DFT results

1. ScMo2 (Fd-3m): phonons alone in r2SCAN, at 300 K r2SCAN electron mean free path at 300 K 3.6 nm
2. AgAsPtS<sub>2</sub> (Cmc2<sub>1</sub>): r2SCAN+rVV10 cell volume per atom 19.1 Å³/atom
3. CaMnSe<sub>2</sub> (P-4m2): DFT (r2SCAN) net magnetization 0.00 μB/atom
4. YCu4Si2 (P42/mnm): Meep, on r2SCAN extinction ratio of the wire grid at 365 nm 24.8 dB, TM transmittance of the wire-grid polarizer at 365 nm 65 %
5. Cu2SnSe2S (Cmc21): hybrid DFT (HSE06) theoretical band gap 0.62 eV
6. GeInNaSe<sub>4</sub> (P2<sub>1</sub>/c): hybrid DFT (HSE06) theoretical band gap 2.43 eV
7. O<sub>6</sub>Se<sub>2</sub>Ti (P2<sub>1</sub>/c): DFT (r2SCAN) ρ 3.95 g cm⁻³, energy relative to the most stable decomposition products -55 meV atom⁻¹, cohesive energy 4.59 eV/atom
8. SiZnZr<sub>4</sub> (P4/mcc): DFT (r2SCAN) cell volume per atom 19.8 Å³/atom
9. Pb3Zn2O8 (C2/m): DFT (r2SCAN) cell volume per atom 13.5 Å³/atom
10. BiLaSn (Cmcm), (131)-oriented surface: r2SCAN+rVV10 surface energy per unit area 0.90 J m⁻²
11. AsMgPSi (Cc), temperature: 300, mass of: As, mass: 31.0: Boltzmann equation in r2SCAN, with As's mass set to 31 relative coherence contribution to the lattice thermal conductivity at 300 K (BTE, r2SCAN, one element's mass changed) 0.76 %, 4-phonon to total scattering rate ratio τ<sub>4ph</sub>⁻¹/τ<sub>tot</sub>⁻¹ for heat-carrying modes with one element's mass rescaled (phonon BTE, r2SCAN, 300 K) 6.6 %, mean free path Λ<sub>50</sub> at which the normalized cumulative κ<sub>lat</sub> reaches 0.5 (r²SCAN BTE, one element's mass modified, T = 300 K) 186.8 nm, r2SCAN phonon thermal conductivity in the a direction at 300 K from Boltzmann transport theory with one element's mass artificially altered 22.68 W/m-K, κ<sub>L</sub> along b at 300 K (r2SCAN, phonon BTE, modified mass for one element) 22.27 W/m-K, c-axis lattice thermal conductivity at 300 K from the Boltzmann transport equation in r2SCAN with the atomic mass of one element altered 23.35 W/m-K
12. ScNiB2 (Pnma): DFT (r2SCAN) net magnetization 0.00 μB/atom